First-principles data

We ran MACE-MPA-0 (machine-learned potential) on tetragonal Y2ScInO [P4/mmm, No. 123] and found that its elastic constant C44 is 70.03 GPa, its Poisson's ratio (Hill average) is 0.228, its longitudinal speed of sound in a polycrystal is 5.099 km/s, its transverse speed of sound in a polycrystal is 3.026 km/s and its elastic Debye temperature is 361.6 K.

When tetragonal Ta4NbW5 [P4/mmm, No. 123] is calculated with PET-OMAD-S (machine-learned potential), the elastic constant C44 is 60.24 GPa, the Poisson's ratio (Hill average) is 0.380, the longitudinal speed of sound in a polycrystal is 4.209 km/s, the transverse speed of sound in a polycrystal is 1.851 km/s and the elastic Debye temperature is 244.2 K.